DFT results

compound & case & theory & remark & quadrupole coupling C_Q of ¹⁷O [MHz] & field-gradient asymmetry η \\
\hline
a-In-Zn-O (cation ratio In:Zn = 2:1) & O atom (bonded to 3 In; 3.77 Å from the defect) at an O vacancy (charge 0; the missing O was bonded to 3 In and 1 Zn; nearest metals Zn at 1.8 Å, In at 1.8 Å, In at 2.5 Å, In at 2.7 Å and Zn at 3.8 Å) & DFT (r2SCAN) & such values missed their lab check; a learned potential made the glass; the sign means little, as η is near 1 & 4.33 & 0.98 \\